Simulation summary

beta-cristobalite SiO₂ (I4̄2d, tetragonal), Ir substituting for Si, substituted fraction x = 1/16 by DFT (r2SCAN) -> total spin moment m_s of the cell 3 μB, largest on-site spin moment 1.456 μB
wurtzite-stannite Cu2ZnGeS4 (Pmn21), Co substituting for Cu, 12.5% Co by AM05 -> total spin moment m_s of the cell 2 μB, largest on-site spin moment 1.806 μB
Mg3Nb6O11 (P-3m1), Er substituting for Nb, 1 in 12 by DFT (PBEsol) (remark: doubtful) -> total spin moment m_s of the cell 2 μB, largest on-site spin moment 2.597 μB
KAsS3 (P21), neutral S-on-As antisite, 30-atom cell by r2SCAN+D3(BJ)-ATM -> total spin moment m_s of the cell 1 μB, largest on-site spin moment 0.240 μB